crystal & system & functional & remark & result \\
\hline
scission of ScBr* into Sc* and Br* on an Al3Sc(111) surface exposing both Al and Sc & - & harmonic transition-state theory on rev-vdW-DF2 & this method missed its lab check on barriers & log10 of the forward rate coefficient in s⁻¹ at 200 °C 1.8; log10 of the forward rate coefficient in s⁻¹ at 300 °C 3.7; log10 of the forward rate coefficient in s⁻¹ at 400 °C 5.0; 300 °C reverse rate constant per site at unit coverages, log10(k/s⁻¹) 11.6 \\
reaction W(Cp)* + O* → W(cyclo[CCHCHCHCH])* + OH* on W(110) & - & harmonic transition-state theory on rev-vdW-DF2 & this method missed its lab check on barriers & log10 of the site-normalized forward rate constant in s⁻¹ at unit coverages, 200 °C -1.2; log10 of the site-normalized forward rate constant in s⁻¹ at unit coverages, 300 °C 1.2; log10 of the site-normalized forward rate constant in s⁻¹ at unit coverages, 400 °C 2.8; 300 °C reverse rate constant per site at unit coverages, log10(k/s⁻¹) 8.9 \\
reaction Ru(EtCp)(dmpd)* → Ru(dmpd)* + (EtCp)* on Ru(0001) precovered with 0.6 (EtCp) per nm² & 1.59 nm² cell, dmpd: 2,4-dimethylpentadienyl & harmonic transition-state theory on r2SCAN+rVV10//rev-vdW-DF2 & the same calculation in rev-vdW-DF2 missed its lab check on clean surfaces' barriers; DFT didn't follow the whole path; the saddle is mainly another motion than the bond's breaking; may be too fast, as any rise to the separated fragments isn't counted & log10 of the forward rate coefficient in s⁻¹ at 200 °C 2.4; log10 of the forward rate coefficient in s⁻¹ at 300 °C 4.3; log10 of the forward rate coefficient in s⁻¹ at 400 °C 5.6 \\
bond scission of adsorbed CH3NH that gives CH2NH* and H* on molybdenum (321) & - & harmonic transition-state theory on rev-vdW-DF2 & this method missed its lab check on barriers & log10 of the forward rate coefficient in s⁻¹ at 200 °C 8.5; log10 of the forward rate coefficient in s⁻¹ at 300 °C 9.2; log10 of the forward rate coefficient in s⁻¹ at 400 °C 9.7; 300 °C reverse rate constant per site at unit coverages, log10(k/s⁻¹) 6.4 \\
NHNH_ad → 2 NH_ad on N/Ti-terminated TiN(100) & - & harmonic transition-state theory on rev-vdW-DF2 & this method missed its lab check on barriers & log10 of the forward rate coefficient in s⁻¹ at 200 °C -2.1; log10 of the forward rate coefficient in s⁻¹ at 300 °C 0.8; log10 of the forward rate coefficient in s⁻¹ at 400 °C 2.8; 300 °C reverse rate constant per site at unit coverages, log10(k/s⁻¹) -0.6; log₁₀ of the surface reaction probability per collision from the gas phase at 300 °C 0.0 \\
CH2CHCHCH(ads) → CHCHCHCH(ads) + H(ads) on Si-terminated C54-phase TiSi2(111) & - & harmonic transition-state theory on r2SCAN+rVV10//rev-vdW-DF2 & the same calculation in rev-vdW-DF2 missed its lab check on barriers; the surface itself rearranges & log10 of the forward rate coefficient in s⁻¹ at 200 °C 2.9; log10 of the forward rate coefficient in s⁻¹ at 300 °C 4.7; log10 of the forward rate coefficient in s⁻¹ at 400 °C 6.0; 300 °C reverse rate constant per site at unit coverages, log10(k/s⁻¹) 5.1 \\
CH2C(O)O(ads) → CH2(ads) + CO2(ads) on Co(0001) & - & harmonic transition-state theory on RPBE//rev-vdW-DF2 & - & log10 of the forward rate coefficient in s⁻¹ at 200 °C 6.5; log10 of the forward rate coefficient in s⁻¹ at 300 °C 7.7; log10 of the forward rate coefficient in s⁻¹ at 400 °C 8.5; 300 °C reverse rate constant per site at unit coverages, log10(k/s⁻¹) 1.0 \\
splitting of adsorbed Al(CH3CH(CH2)CH3)3I into surface-bound Al(CH3CH(CH2)CH3)3 and one iodine adatom on the aluminum-terminated (110) face of Al3Ta & - & harmonic transition-state theory on optB88-vdW//rev-vdW-DF2 & the same calculation in rev-vdW-DF2 missed its lab check on barriers; only an estimate, as no saddle converged & log10 of the forward rate coefficient in s⁻¹ at 200 °C 8.7; log10 of the forward rate coefficient in s⁻¹ at 300 °C 9.5; log10 of the forward rate coefficient in s⁻¹ at 400 °C 10.0; 300 °C reverse rate constant per site at unit coverages, log10(k/s⁻¹) 10.5 \\
reaction SiCl* → Cl* + Si* on Si-terminated hexagonal MoSi2(10-11) & - & harmonic transition-state theory on optB88-vdW//rev-vdW-DF2 & the same calculation in rev-vdW-DF2 missed its lab check on barriers & log10 of the forward rate coefficient in s⁻¹ at 200 °C 5.0; log10 of the forward rate coefficient in s⁻¹ at 300 °C 6.3; log10 of the forward rate coefficient in s⁻¹ at 400 °C 7.3; 300 °C reverse rate constant per site at unit coverages, log10(k/s⁻¹) 5.0 \\
surface reaction CpAl(CH3CH(CH2)CH3)2(ads) → Al(CH3CH(CH2)CH3)2(ads) + Cp(ads) on Al/Rh-terminated RhAl(110) & - & harmonic transition-state theory on optB88-vdW//rev-vdW-DF2 & the same calculation in rev-vdW-DF2 missed its lab check on barriers; no saddle was found on the path & log10 of the forward rate coefficient in s⁻¹ at 200 °C 12.9; log10 of the forward rate coefficient in s⁻¹ at 300 °C 13.0; log10 of the forward rate coefficient in s⁻¹ at 400 °C 13.0; 300 °C reverse rate constant per site at unit coverages, log10(k/s⁻¹) 8.7; log₁₀ of the surface reaction probability per collision from the gas phase at 300 °C 0.0 \\
the reaction SiH2F* → SiHF* + H* on Si-terminated Mo5Si3(110) & - & harmonic transition-state theory on rev-vdW-DF2 & this method missed its lab check on barriers; the barrier may be too low, as DFT didn't follow the whole path & log10 of the forward rate coefficient in s⁻¹ at 200 °C 6.3; log10 of the forward rate coefficient in s⁻¹ at 300 °C 7.4; log10 of the forward rate coefficient in s⁻¹ at 400 °C 8.2; 300 °C reverse rate constant per site at unit coverages, log10(k/s⁻¹) 6.7 \\
the reaction SiI2OCH(CH2N(CH3)2)(CH3)* → dmap* + SiI2* on Ni/Si-terminated NiSi(111) & dmap: 1-dimethylamino-2-propoxide & harmonic transition-state theory on RPBE//rev-vdW-DF2 & - & log10 of the forward rate coefficient in s⁻¹ at 200 °C 5.3; log10 of the forward rate coefficient in s⁻¹ at 300 °C 6.5; log10 of the forward rate coefficient in s⁻¹ at 400 °C 7.4 \\